Simulation summary

L12 trinickel silicide, [110]–[001] shear strain: +1.2% by LDA => calculated E_gap 0.00 eV; vs experiment: unstrained Ni3Si (Pm-3m): band gap 0 eV (metallic, no gap)
trigonal CsScMnI₆ [P312] by HSE06 => calculated E_gap 3.25 eV
monoclinic HfSeS₄ [P2/m] by r²SCAN+D3(BJ) => calculated E_gap 1.10 eV
GeWSSe3 [Pm] by LAK => calculated E_gap 0.00 eV
tetragonal Ti₄O₅ [I4/m], +2% biaxial (001) strain at constant perpendicular cell length by HSE12s => calculated E_gap 0.00 eV
rhombohedral Na₂ZnSnCl₆ [R3], using the Na₂CdSnCl₆ cell parameters by HSE06 => calculated E_gap 3.65 eV
Ga2IBr [C2/m], -2.4% biaxial strain in the (001) plane, other dimensions held by MS-B86bl => calculated E_gap 0.83 eV
orthorhombic yttrium chromite, +1.6% uniaxial strain parallel to [100] by vdW-DF (remark: not the ground state) => calculated E_gap 1.20 eV
orthorhombic IrCu₂Al₄ [Cmmm] by BEEF-vdW => calculated E_gap 0.00 eV
hexagonal NaFeH₃ [P6₃/mmc], 90° magnetic spiral by HSE06 => calculated E_gap 3.04 eV
Zr3Ti5Si8 [Pm] by mBEEF => calculated E_gap 0.00 eV
tetragonal MnReIr₈ [P4/m], 120° magnetic spiral by r2SCAN => calculated E_gap 0.00 eV
orthorhombic Sr₂Ta₂O₇ (strontium pyrotantalate) [Cmc2₁] by r2SCAN => calculated E_gap 3.44 eV; vs experiment: Sr2Ta2O7 (Cmcm): band gap 4.6 eV (powder)
orthorhombic CsRbAgBi [Ama2] by DD-r²SCANH => calculated E_gap 1.55 eV
trigonal SrNiSeO₆ [P312], using the SrNiTeO₆ cell parameters by DD-RSH-CAM => calculated E_gap 3.75 eV
orthorhombic Ru₃Co [Pmm2] by PBEsol => calculated E_gap 0.00 eV
monoclinic LuIn₄ [P2₁/m] by HSE06 => calculated E_gap 0.00 eV
triclinic C₁₀H₁₂N₂O₈Te₂ [P1̄] by r²SCAN0 => calculated E_gap 5.38 eV
trigonal Ti₄TaCrC₄ [P3m1] by PBEsol => calculated E_gap 0.00 eV
tetragonal LaFeSi [P4/nmm], ε_biax = -3% in the (100) plane by optB88-vdW => calculated E_gap 0.00 eV
L12 TiRh₃, ε_biax = +2.4% in the (110) plane by MVS => calculated E_gap 0.00 eV; vs experiment: unstrained TiRh3 (Pm-3m): band gap 0 eV (a metal, no gap)
trigonal SiP₂O₆F₂ [P3̄], ε_biax = +1.5% in the (0001) plane by LDA => calculated E_gap 6.33 eV
YInCl6 [C2/c] by rev-vdW-DF2+SOC => calculated E_gap 3.48 eV
BaGa2B2O7 [Cmcm], -4.5% biaxial strain in the (001) plane by HSE06 => calculated E_gap 6.03 eV